Simulation summary

## gaseous Al(NEtMe2), name: (ethyldimethylamine)aluminium
binary-encounter-Bethe (BEB) theory on G0W0 levels//ωB97X-D3(BJ) results
remark: not checked against measurements
total electron-impact ionization cross section at 50 eV: 19.1 Å²
total electron-impact ionization cross section at 70 eV: 19.2 Å²
total electron-impact ionization cross section at 100 eV: 18.0 Å²
total electron-impact ionization cross section at 200 eV: 13.7 Å²
total electron-impact ionization cross section at 500 eV: 7.76 Å²
total electron-impact ionization cross section at 1000 eV: 4.64 Å²

## gaseous Ir(iPr-amd)(C2H4), name: (N,N'-diisopropylacetamidinato)(ethylene)iridium
binary-encounter-Bethe (BEB) theory on G0W0 levels//ωB97X-D3(BJ) results
remark: not checked against measurements
total electron-impact ionization cross section at 50 eV: 42.0 Å²
total electron-impact ionization cross section at 70 eV: 43.7 Å²
total electron-impact ionization cross section at 100 eV: 42.0 Å²
total electron-impact ionization cross section at 200 eV: 33.0 Å²
total electron-impact ionization cross section at 500 eV: 19.2 Å²
total electron-impact ionization cross section at 1000 eV: 11.6 Å²

## gaseous TiBr, name: titanium monobromide
binary-encounter-Bethe (BEB) theory on G0W0 levels//ωB97X-D3(BJ) results
remark: not checked against measurements
total electron-impact ionization cross section at 50 eV: 9.67 Å²
total electron-impact ionization cross section at 70 eV: 9.65 Å²
total electron-impact ionization cross section at 100 eV: 9.03 Å²
total electron-impact ionization cross section at 200 eV: 6.88 Å²
total electron-impact ionization cross section at 500 eV: 3.95 Å²
total electron-impact ionization cross section at 1000 eV: 2.38 Å²

## gaseous BCl(NMe3), name: chloro(trimethylamine)boron
binary-encounter-Bethe (BEB) theory on G0W0 levels//ωB97X-D3(BJ) results
remark: not checked against measurements
total electron-impact ionization cross section at 50 eV: 16.8 Å²
total electron-impact ionization cross section at 70 eV: 17.5 Å²
total electron-impact ionization cross section at 100 eV: 16.8 Å²
total electron-impact ionization cross section at 200 eV: 13.0 Å²
total electron-impact ionization cross section at 500 eV: 7.51 Å²
total electron-impact ionization cross section at 1000 eV: 4.52 Å²

## gaseous ZrI3, name: zirconium triiodide
binary-encounter-Bethe (BEB) theory on G0W0 levels//ωB97X-D3(BJ) results
remark: not checked against measurements
total electron-impact ionization cross section at 50 eV: 21.5 Å²
total electron-impact ionization cross section at 70 eV: 21.0 Å²
total electron-impact ionization cross section at 100 eV: 19.2 Å²
total electron-impact ionization cross section at 200 eV: 13.9 Å²
total electron-impact ionization cross section at 500 eV: 7.65 Å²
total electron-impact ionization cross section at 1000 eV: 4.51 Å²

## gaseous Ti(NEt2), name: (diethylamido)titanium
binary-encounter-Bethe (BEB) theory on G0W0 levels//ωB97X-D3(BJ) results
remark: not checked against measurements; a ground state's spin is unsure
total electron-impact ionization cross section at 50 eV: 19.8 Å²
total electron-impact ionization cross section at 70 eV: 20.4 Å²
total electron-impact ionization cross section at 100 eV: 19.6 Å²
total electron-impact ionization cross section at 200 eV: 15.4 Å²
total electron-impact ionization cross section at 500 eV: 9.00 Å²
total electron-impact ionization cross section at 1000 eV: 5.45 Å²

## gaseous TaCl2(OEt), name: dichloro(ethoxo)tantalum
binary-encounter-Bethe (BEB) theory on G0W0 levels//ωB97X-D3(BJ) results
remark: not checked against measurements; spin-contaminated
total electron-impact ionization cross section at 50 eV: 18.9 Å²
total electron-impact ionization cross section at 70 eV: 19.7 Å²
total electron-impact ionization cross section at 100 eV: 19.0 Å²
total electron-impact ionization cross section at 200 eV: 14.9 Å²
total electron-impact ionization cross section at 500 eV: 8.66 Å²
total electron-impact ionization cross section at 1000 eV: 5.23 Å²

## gaseous Mo(allyl)3, name: tris(allyl)molybdenum
binary-encounter-Bethe (BEB) theory on G0W0 levels//ωB97X-D3(BJ) results
remark: not checked against measurements
total electron-impact ionization cross section at 50 eV: 31.7 Å²
total electron-impact ionization cross section at 70 eV: 32.8 Å²
total electron-impact ionization cross section at 100 eV: 31.3 Å²
total electron-impact ionization cross section at 200 eV: 24.3 Å²
total electron-impact ionization cross section at 500 eV: 14.0 Å²
total electron-impact ionization cross section at 1000 eV: 8.46 Å²